Calculated properties

Within the study of a defect in DD-RSH-CAM (with r²SCAN+rVV10's lattice and size correction), the Va_O defect in tetragonal BiOS [I4/mmm] is found to have a distance of the O vacancy's deepest level from a band edge, by DD-RSH-CAM of 0.21 eV and a defect's donor level by DD-RSH-CAM, below the conduction-band bottom of 0.21 eV.